| Crystal | Case | Method | Remark | Gibbs energy barrier at 25 °C (largest rise from the reactants or any minimum reached first, even off the path) [kJ/mol] | Log10 of the Eyring rate per bond in s⁻¹ (25 °C, 1 mol/L of etchant) |
|---|---|---|---|---|---|
| In-O bond breaking by H$_{3}$PO$_{4}$(aq) in In$_{2}$O$_{3}$ modeled as an InF$_{2}$(H$_{2}$O)-OIn(OH)$_{2}$(H$_{2}$O) cluster | pathway with the entering group first bound to the metal, at 1 M etchant with 3 more explicit waters | ωB97M-V/C-PCM//B3LYP-D4 | this method missed its lab check; the metal has fewer neighbors than in many solids, so may react far more easily than its film; the metal may hold too few waters; ωB97M-V's barriers on metals are below measured ones; forms with a further bridge, which can be much lower, were left out | 45.6 | 4.8 |